We ran PBEsol on interstitial O at the asymmetric 52.2° grain boundary (3 -4 0)/(2 -11 10) (Σ75) in fcc Rh (site ranked 1 of 164 from the most stable by a learned potential, 0.92 solute atoms per nm²) (remark: not checked against measurements) and found that its energy of segregation from the most favorable bulk Rh site (negative for exothermic segregation) is -2.03 eV.